First-principles data

Calculations on an O atom (neighbours Ga at 1.89 Å (which has 4 O), Zn at 1.90 Å (4 O), In at 2.17 Å (4 O), In at 2.36 Å (6 O); 2.44 Å from the defect) at interstitial H (charge -1; as H on metal; nearest metals Zn at 1.9 Å, In at 2.0 Å, In at 2.2 Å, Zn at 3.2 Å and Ga at 3.3 Å) in amorphous In-Ga-Zn oxide (In:Ga:Zn = 5:1:6) with r2SCAN (remark: such values missed their lab check; a learned potential made the glass; usually not the lowest form at this charge) yield a C_Q(¹⁷O) of 3.08 MHz and an electric field gradient asymmetry parameter of 0.19.
With r2SCAN, we obtain for an O atom (bonded to 2 In and 1 Ga; 3.70 Å from the defect) at an O vacancy (charge 0; the missing O was bonded to 3 In; nearest metals In at 1.9 Å, In at 2.0 Å, In at 2.3 Å, In at 3.5 Å and In at 3.8 Å) in amorphous 10:1:1 indium-gallium-zinc oxide (remark: such values missed their lab check; a learned potential made the glass; it may ionize in a larger cell) a C_Q(¹⁷O) of 5.38 MHz and an electric field gradient asymmetry parameter of 0.70.